Computed values

[PBEsol] ThIr3B2 (P6/mmm), Ru substitutional on Ir, site fraction 1/18: substitution energy = 0.2 eV
[PBE+D3(BJ)] 2H-tungsten diselenide (P63/mmc), neutral missing W atom, 24 atoms/cell (remark: doubtful: the moment doesn't fit the electron count, so bands are partly filled on this k-mesh): net spin moment of the cell = 0.750 μB, largest spin moment on one atom = 0.096 μB
[PBEsol] ZrGe3O8 (Pmmm), neutral missing Ge atom (site 3 of 3), 36 atoms per supercell, pure elements as reference: formation energy = 10.6 eV
[PBE] simple cubic germanium (Pm-3m), neutral interstitial Ge, 32 atoms/cell: density of states within about 0.4 eV of the Fermi level = 0.444 states/eV per atom
[PBE] PtNiGe2 (P21/m), (010) surface, 7.2 Å film: density of states within about 0.2 eV of the Fermi level = 0.503 states/eV per atom
[PBEsol] TiCoBi (F-43m), (110) surface, 6.3 Å film: ionization energy = 4.2 eV
[LDA] GeSi4C (Imm2), neutral missing Si atom (site 4 of 4), 30 atoms per supercell, pure elements as reference: formation energy = 2.0 eV
[PBEsol] Cr3Ga (Pm-3n), Si substituting for Ga, 1 in 8: density of states within about 0.4 eV of the Fermi level = 0.659 states/eV per atom
[PBE+D3(BJ)] BiSbSTe2 (C2/m): mean spacing of the layers = 9.720 Å
[PBEsol] CoCuAl3 (P3m1), (11-20) face, 6.1 Å thick: mean distance to the nearest neighbour = 2.402 Å, distance between the film's outermost nuclei = 4.220 Å, shortest distance between two atoms = 2.317 Å
[LDA] ordered Si0.5Sn0.5 (F-43m), (110) face, 10.7 Å thick hydrogen-passivated film: ionization energy = 4.5 eV
[PBEsol] CrCoCu (Imm2): lattice constant a = 2.479 Å, lattice constant b = 3.496 Å, lattice constant c = 7.402 Å, density = 9.033 g/cm³, mean distance to the nearest neighbour = 2.431 Å, shortest distance between two atoms = 2.425 Å